compound & space group & case & method & remark & highest phonon wavenumber at q = 0 (without LO–TO splitting) [cm-1] \\
\hline
molybdenum sulfide (MoS2) & - & 2D sheet, under an in-plane biaxial strain of -2.4% & PET-OMat-S (machine-learned potential) & without LO-TO splitting & 468 \\
lithium sodium arsenide (Li2NaAs) & Fm-3m, cubic & - & PW91 & without LO-TO splitting & 317 \\
potassium niobium chloride (KNbCl6) & F-43m, cubic & - & PBE+D3(BJ) & without LO-TO splitting & 362 \\
Ge3Si3N8 & R3, rhombohedral & - & PET-OMAD-S (machine-learned potential) & without LO-TO splitting & 894 \\
Hf3SnO8 & Immm & - & DFT-r2SCAN & without LO-TO splitting & 792 \\
InSe & - & sheet & DFT-PBE & without LO-TO splitting & 219 \\
GeSi7 & P-43m, cubic & +1% uniaxial deformation along [111] & MACE-MPA-0 (machine-learned potential) & without LO-TO splitting & 408 \\
aluminum indium antimonide (AlInSb2) & P-4m2, tetragonal & - & DFT (LDA) & without LO-TO splitting & 313 \\
MoSi3C4 & P3m1, trigonal & - & DFT-PBEsol & without LO-TO splitting & 820 \\
intermetallic TiNiAl2 & I4/mmm, tetragonal & +4.5% uniaxial deformation along [001] & MACE-MPA-0 (machine-learned potential) & without LO-TO splitting & 332 \\
alpha-B & - & sheared by +1.2% between the [1-100] and [0001] axes & DFT-PBEsol & without LO-TO splitting & 1184 \\
1T-PtSe2 & - & - & DFT (LDA) & without LO-TO splitting & 220 \\
SiSn & P-3m1, trigonal & - & DFT-PBE & without LO-TO splitting & 368 \\
ZnBa2TeO6 & Fm-3m, cubic & -2% isotropic strain within the (001) plane & DFT-PBEsol & without LO-TO splitting & 701 \\
thorium technetium silicide (ThTc2Si2) & I4/mmm, tetragonal & under biaxial strain of +1.6% in the (001) plane, other dimensions fixed & DFT-PBEsol & without LO-TO splitting & 373 \\
AlIn2As2Sb & Imm2, orthorhombic & -1% uniaxial deformation along [001] & DFT (LDA) & without LO-TO splitting & 331 \\